First-principles data

DFT-r2SCAN run on Cu₂SnSiP₄ in Fmm2, No. 42 finished: calculated energy gap = 0.0 eV
AM05 run on PdLi₄ in Immm, No. 71 finished: calculated energy gap = 0.0 eV